Computed values

[DFT-LDA] CeCu2Si2 (I4/mmm), (100) surface, 4.0 Å film (remark: doubtful: it includes the strain energy of another functional's geometry): γ_surf = 1.86 J m⁻²
[DFT-LDA] PtCo8 (I4/mmm): magnetic moment = 1.43 μB/atom
[r2SCAN meta-GGA] MoW2HfSi8 (Fmmm, no. 69): length of lattice vector a = 6.472 Å, b-axis length = 6.475 Å, c-axis lattice parameter = 15.99 Å
[BEEF-vdW] (10-10) Zn3NiZr2 surface (P6_3/mmc, no. 194), 13.2 Å film (remark: doubtful: it includes the strain energy of another functional's geometry): γ_surf = 1.55 J m⁻²
[PET-OMat-S (machine-learned potential)] TiMg (P4/nmm, no. 129), tin incorporated on the magnesium sublattice, 1 in 18: substitution energy E_sub = -0.71 eV
[HSE06 hybrid DFT] Np4SO3 (Pm-3m, no. 221) (remark: doubtful): electronic DOS in a window of about ±0.4 eV centered on the Fermi energy = 0.333 states/eV per atom, spin polarization around the Fermi energy = 7.61 %
[vdW-DF3-opt1] (100) CaBaSb surface (P4/nmm, no. 129), 7.4 Å film: theoretical bandgap energy = 0.00 eV
[DFT (PBEsol)] Y2CoZn (P4/mmm): elastic tensor component C12 = 42.45 GPa, elastic tensor component C13 = 54.96 GPa, elastic tensor component C33 = 112.7 GPa, elastic tensor component C44 = 34.22 GPa, maximum local spin moment = 0.720 Bohr magnetons, Poisson's ratio (Hill) = 0.293